Calculated properties

8-layer stack of H-MoTe2 in AbA BcB CaC AbA BcB CaC AbA BcB stacking, anion positions in capital letters, lowest atomic plane first | rev-vdW-DF2 with spin-orbit coupling (remark: not checked against measurements) | layer 6 contribution to the VBM (layers counted from the bottom): 0.00 % | layer 7 contribution to the VBM (layers counted from the bottom): 2 % | layer 8 contribution to the VBM (layers counted from the bottom): 98 % | CBM energy at 0.63 of the distance from Γ to K, referenced to the top-surface vacuum level: -4.468 eV | wavefunction weight on layer 1 from the bottom at the conduction band edge E$_{c}$: 29 % | wavefunction weight on layer 2 from the bottom at the conduction band edge E$_{c}$: 40 %